Calculated properties

Within VASP (PBEsol with hybrid band edges), CuI:Li ([Li] = 10^18 cm⁻³, growth temperature 250 °C, anion share 0.6) is found to have a decimal logarithm of the hole number density per cubic centimetre of 18.59 and an acceptor energy level of 0.150 eV.
Within VASP (PBEsol), AlSb:Si ([Si] = 10^18.5 cm⁻³, growth temperature 400 °C, anion share 0.67) is found to have a decimal logarithm of the hole number density per cubic centimetre of 18.49, an acceptor energy level of 0.0286 eV and a supersaturation expressed as a chemical potential difference of 0.137 eV.
Within VASP (PBEsol), Si, doped with 10^20.07 cm⁻³ Ga, grown at 1200 °C is found to have a decimal logarithm of the hole number density per cubic centimetre of 20.07, a log₁₀ of the solute saturation concentration in cm⁻³ of 20.35 and a supersaturation expressed as a chemical potential difference of -0.113 eV.
Within our DFT code (r²SCAN), a 4H-SiC sample with 10^16 aluminum impurity atoms per cubic centimeter, grown at an anion share of 1 and a temperature of 1500 °C is found to have a decimal logarithm of the hole number density per cubic centimetre of 15.93 and a supersaturation expressed as a chemical potential difference of -2.03 eV.
CuI:S ([S] = 10^15 cm⁻³, growth temperature 200 °C, anion share 0.6) was studied in VASP (PBEsol with hybrid band edges), where its decimal logarithm of the hole number density per cubic centimetre equals 18.38, its base-10 logarithm of the compensating charge per cubic centimeter equals 16.63, its log₁₀ of the solute saturation concentration in cm⁻³ equals 15.87 and its supersaturation expressed as a chemical potential difference equals -0.0408 eV.
Within HSE (25% exact exchange, 33% in cubic BN) defect energies in mass action, BAs:Be ([Be] = 10^18.8 cm⁻³, growth temperature 865 °C, anion share 0.5) is found to have a decimal logarithm of the hole number density per cubic centimetre of 18.80, a log₁₀ of the solute saturation concentration in cm⁻³ of 18.93 and a supersaturation expressed as a chemical potential difference of -0.0588 eV.
Within VASP (PBEsol with hybrid band edges), GaAs, doped with 10^18.82 cm⁻³ Zn, grown at 800 °C with anion share 0.4 is found to have a decimal logarithm of the hole number density per cubic centimetre of 18.82, a base-10 logarithm of the compensating charge per cubic centimeter of 14.58, a log₁₀ of the solute saturation concentration in cm⁻³ of 19.76 and a supersaturation expressed as a chemical potential difference of -0.408 eV.
Ga-doped Ge (10^20.25 cm⁻³) grown at 700 °C was studied in HSE (25% exact exchange in Si, 33% in Ge) defect energies with mass action, where its decimal logarithm of the hole number density per cubic centimetre equals 20.25, its log₁₀ of the solute saturation concentration in cm⁻³ equals 20.56 and its supersaturation expressed as a chemical potential difference equals -0.207 eV.
Within VASP (PBEsol with hybrid band edges), Be-doped (10^19.25 cm⁻³) GaP alloyed with 35% GaAs and grown at 1000 °C with an anion share of 0.45 is found to have a decimal logarithm of the hole number density per cubic centimetre of 19.24, a base-10 logarithm of the compensating charge per cubic centimeter of 17.05 and a supersaturation expressed as a chemical potential difference of -0.306 eV.
Within HSE (25% exact exchange in Si, 33% in Ge) defect energies with mass action, Si, doped with 10^20.42 cm⁻³ B, grown at 1200 °C is found to have a decimal logarithm of the hole number density per cubic centimetre of 20.42 and a supersaturation expressed as a chemical potential difference of 0.433 eV.
Within our DFT code (r²SCAN), SnS, doped with 10^18.32 cm⁻³ Li, grown at 350 °C with anion share 1 and 10^−2 bar of hydrogen, annealed at 250 °C (remark: hydrogen from H2 or its compound with the anion, whichever gives it the lower chemical potential) is found to have a decimal logarithm of the hole number density per cubic centimetre of 19.63, a log₁₀ of the solute saturation concentration in cm⁻³ of 20.27 and a supersaturation expressed as a chemical potential difference of -0.376 eV.
MoSe₂:Nb ([Nb] = 10^20 cm⁻³, growth temperature 1100 °C, anion share 0.7) was studied in HSE06 defect energies with mass action, where its decimal logarithm of the hole number density per cubic centimetre equals 19.03 and its supersaturation expressed as a chemical potential difference equals -0.698 eV.
Within HSE (33% exchange) defect energies with mass action, ZnTe:P ([P] = 10^18.15 cm⁻³, growth temperature 750 °C, anion share 0.42) is found to have a decimal logarithm of the hole number density per cubic centimetre of 18.01, a base-10 logarithm of the compensating charge per cubic centimeter of 13.41 and a supersaturation expressed as a chemical potential difference of -0.274 eV.
Within HSE (33% exact exchange) defect energies with mass action, CuGaSe₂ containing 10^17 Mg atoms/cm³, grown at 950 °C, anion richness 1 (0 = anion-poor, 1 = anion-rich) and copper share 0.45 is found to have a decimal logarithm of the hole number density per cubic centimetre of 19.83, a log₁₀ of the solute saturation concentration in cm⁻³ of 21.00 and a supersaturation expressed as a chemical potential difference of -1.01 eV.
Within VASP (PBEsol with hybrid band edges), germanium–silicon with 40% silicon content, grown at 900 °C and doped with boron to 10^17.2 atoms/cm³ is found to have a decimal logarithm of the hole number density per cubic centimetre of 17.18 and a supersaturation expressed as a chemical potential difference of -0.605 eV.
ZnSe with 50% ZnTe, doped with 10^16 cm⁻³ Li, grown at 1000 °C with anion share 0.5 was studied in VASP (PBEsol with hybrid band edges), where its decimal logarithm of the hole number density per cubic centimetre equals 16.51, its base-10 logarithm of the compensating charge per cubic centimeter equals 15.06, its log₁₀ of the solute saturation concentration in cm⁻³ equals 20.95 and its supersaturation expressed as a chemical potential difference equals -1.19 eV.
SnSe:Na ([Na] = 10^19.3 cm⁻³, growth temperature 400 °C, anion share 1) was studied in VASP (PBEsol with hybrid band edges), where its decimal logarithm of the hole number density per cubic centimetre equals 19.30, its acceptor energy level equals 0.00163 eV and its supersaturation expressed as a chemical potential difference equals -0.143 eV.
Within our DFT code (r²SCAN), carbon-doped GaAs grown at 550 °C and anion share 0.3 with a dopant concentration of 10^19.5 cm⁻³ is found to have a decimal logarithm of the hole number density per cubic centimetre of 18.71, an acceptor energy level of 0.0202 eV, a base-10 logarithm of the compensating charge per cubic centimeter of 18.95 and a supersaturation expressed as a chemical potential difference of 1.53 eV.
Within VASP (PBEsol with hybrid band edges), Li-doped (10^16.5 cm⁻³) CuI alloyed with 20% CuBr and grown at 200 °C with an anion share of 0.9 is found to have a decimal logarithm of the hole number density per cubic centimetre of 18.57, an acceptor energy level of 0.167 eV and a base-10 logarithm of the compensating charge per cubic centimeter of 16.72.
a sample of GaAs with 10^20.65 Zn and 10^20.05 Te dopant atoms per cubic centimeter that was grown at 1000 °C (anion share 0.7, hydrogen pressure 10^−1.5 bar) before annealing at 425 °C was studied in our DFT code (r²SCAN), where its decimal logarithm of the hole number density per cubic centimetre equals 20.52, its base-10 logarithm of the compensating charge per cubic centimeter equals 19.38, its log₁₀ of the solute saturation concentration in cm⁻³ equals 14.81 and its supersaturation expressed as a chemical potential difference equals -0.108 eV.
Within our DFT code (r²SCAN), InP:Cd ([Cd] = 10^16 cm⁻³, growth temperature 1000 °C, anion share 0.35) is found to have a decimal logarithm of the hole number density per cubic centimetre of 16.00, a base-10 logarithm of the compensating charge per cubic centimeter of 12.82, a log₁₀ of the solute saturation concentration in cm⁻³ of 19.72 and a supersaturation expressed as a chemical potential difference of -1.27 eV.
Within our DFT code (r²SCAN), GaAs grown in a hydrogen ambient (10^−1 bar, 950 °C, anion share 0.45) with Be at a doping level of 10^19.21 cm⁻³ and given a post-growth anneal at 550 °C is found to have a decimal logarithm of the hole number density per cubic centimetre of 19.21, an acceptor energy level of 0.0202 eV, a base-10 logarithm of the compensating charge per cubic centimeter of 13.23 and a supersaturation expressed as a chemical potential difference of -0.808 eV.
SnS with 30% SnSe, doped with 10^19.6 cm⁻³ Na, grown at 700 °C with anion share 1 was studied in HSE (33% exact exchange) defect energies in mass action, where its decimal logarithm of the hole number density per cubic centimetre equals 19.86, its log₁₀ of the solute saturation concentration in cm⁻³ equals 20.19 and its supersaturation expressed as a chemical potential difference equals -0.202 eV.
ZnSe grown in a hydrogen ambient (10^0 bar, 1000 °C, anion share 0.55) with Li at a doping level of 10^16 cm⁻³ and given a post-growth anneal at 450 °C was studied in our DFT code (r²SCAN), where its decimal logarithm of the hole number density per cubic centimetre equals 17.08, its base-10 logarithm of the compensating charge per cubic centimeter equals 12.61, its log₁₀ of the solute saturation concentration in cm⁻³ equals 20.53 and its supersaturation expressed as a chemical potential difference equals -1.42 eV.
germanium–silicon with 50% silicon content, grown at 850 °C and doped with aluminum to 10^19.5 atoms/cm³ was studied in VASP (PBEsol), where its decimal logarithm of the hole number density per cubic centimetre equals 19.50 and its supersaturation expressed as a chemical potential difference equals -0.236 eV.
Within VASP (PBEsol with hybrid band edges), WS₂:Ta ([Ta] = 10^19.3 cm⁻³, growth temperature 900 °C, anion share 0) is found to have a decimal logarithm of the hole number density per cubic centimetre of 17.93, a log₁₀ of the solute saturation concentration in cm⁻³ of 20.52 and a supersaturation expressed as a chemical potential difference of -0.689 eV.
400 °C-annealed InAs with a GaAs content of 47% and beryllium doping of 10^19.2 cm⁻³ (growth conditions: 900 °C, anion share 0.55, 10^−1 bar hydrogen) was studied in our DFT code (r²SCAN), where its decimal logarithm of the hole number density per cubic centimetre equals 19.20, its base-10 logarithm of the compensating charge per cubic centimeter equals 14.06, its log₁₀ of the solute saturation concentration in cm⁻³ equals 20.40 and its supersaturation expressed as a chemical potential difference equals -0.572 eV.
diamond (C), doped with 10^19.6 cm⁻³ Be, grown at 1100 °C was studied in VASP (PBEsol), where its decimal logarithm of the hole number density per cubic centimetre equals 11.66 and its supersaturation expressed as a chemical potential difference equals 3.57 eV.
Within VASP (PBEsol with hybrid band edges), WSe₂:Nb ([Nb] = 10^20.52 cm⁻³, growth temperature 1100 °C, anion share 0.8) is found to have a decimal logarithm of the hole number density per cubic centimetre of 20.52, an acceptor energy level of 0.139 eV and a supersaturation expressed as a chemical potential difference of -0.166 eV.
Within VASP (PBEsol), GaP with 45% InP, doped with 10^18.75 cm⁻³ Zn, grown at 1000 °C with anion share 0.75 and 10^−1 bar of hydrogen, annealed at 475 °C is found to have a decimal logarithm of the hole number density per cubic centimetre of 18.75, an acceptor energy level of 0.0371 eV, a base-10 logarithm of the compensating charge per cubic centimeter of 15.89 and a supersaturation expressed as a chemical potential difference of -0.526 eV.
550 °C-annealed GaP with an AlP content of 40% and beryllium doping of 10^19.3 cm⁻³ (growth conditions: 720 °C, anion share 0.5, 10^−1 bar hydrogen) was studied in VASP (PBEsol with hybrid band edges), where its decimal logarithm of the hole number density per cubic centimetre equals 17.42, its base-10 logarithm of the compensating charge per cubic centimeter equals 18.83 and its supersaturation expressed as a chemical potential difference equals 0.00299 eV.
annealed B-doped Si (B content 10^20 cm⁻³, growth temperature 1200 °C, hydrogen pressure during growth 10^−2 bar, annealing temperature 375 °C) was studied in VASP (PBEsol with hybrid band edges), where its decimal logarithm of the hole number density per cubic centimetre equals 20.00, its acceptor energy level equals 0.0274 eV, its log₁₀ of the solute saturation concentration in cm⁻³ equals 19.95 and its supersaturation expressed as a chemical potential difference equals 0.0277 eV.